Calculated properties

At the r2SCAN on HSE06 geometries level, a magnesium-site vacancy next to a sodium atom occupying a magnesium lattice site in magnesium monoxide (q = -1, S = 1, near-C2v point group) shows a sum of Mg atomic spin populations of -0.03 electrons, a sum of Na atomic spin populations of 0.00 electrons and a sum of O atomic spin populations of 2.03 electrons.